Simulation summary

Within HSE06+rVV10 on r²SCAN+rVV10 geometries, one Ru atom on free-standing monolayer 1H-MoS2 with a vacancy of one Mo and three of its S neighbours (cut from the upper face) (where it lands from above, in a periodic sheet of 77 atoms) is found to have a highest filled level relative to the vacuum (on the atom's side) of -6.11 eV and a lowest empty level relative to the vacuum (on the atom's side) of -5.15 eV.

Within r²SCAN+rVV10, single molybdenum adatom on suspended monolayer WS2 (1H polytype) without defects (initial adsorption site, periodic layer of 81 atoms per supercell) is found to have a highest filled level relative to the vacuum (on the atom's side) of -4.36 eV and a lowest empty level relative to the vacuum (on the atom's side) of -3.96 eV.

one Y atom on free-standing monolayer 1H-MoS2 with two neighbouring S vacancies in the upper face (where it lands from above, in a periodic sheet of 79 atoms) was studied in HSE06+rVV10 on r²SCAN+rVV10 geometries, where its highest filled level relative to the vacuum (on the atom's side) equals -5.40 eV and its lowest empty level relative to the vacuum (on the atom's side) equals -4.29 eV.

Within r²SCAN+rVV10, isolated Al atom on a suspended pristine InSe monolayer (initial adsorption site, periodic layer of 64 atoms per supercell) (remark: the spin state depends on the k-mesh) is found to have a highest filled level relative to the vacuum (on the atom's side) of -4.03 eV and a lowest empty level relative to the vacuum (on the atom's side) of -3.96 eV.

Within r²SCAN+rVV10, one K atom on free-standing single-layer h-BN with a one-ring hole of six atoms, mono-H-terminated at its 6 rim atoms (initial adsorption site, periodic layer of 72 atoms per supercell) is found to have a highest filled level relative to the vacuum (on the atom's side) of -2.52 eV and a lowest empty level relative to the vacuum (on the atom's side) of -1.77 eV.

Within r²SCAN+rVV10, one Ga atom on free-standing monolayer 1T-PtS2 with two S vacancies, one in each face and as close as they can be (where it lands, in a periodic sheet of 46 atoms) is found to have a highest filled level relative to the vacuum (on the atom's side) of -5.72 eV and a lowest empty level relative to the vacuum (on the atom's side) of -5.14 eV.

Within HSE06+rVV10 on r²SCAN+rVV10 geometries, single platinum adatom on suspended monolayer MoS2 (1H polytype) without defects (initial adsorption site, periodic layer of 81 atoms per supercell) is found to have a highest filled level relative to the vacuum (on the atom's side) of -6.16 eV and a lowest empty level relative to the vacuum (on the atom's side) of -4.13 eV.

a lone nickel (Ni) atom on free-standing pristine monolayer 1H-MoS2, lattice stretched 6% in both in-plane directions (initial adsorption site, periodic layer of 81 atoms per supercell) was studied in r²SCAN+rVV10, where its highest filled level relative to the vacuum (on the atom's side) equals -5.74 eV and its lowest empty level relative to the vacuum (on the atom's side) equals -5.19 eV.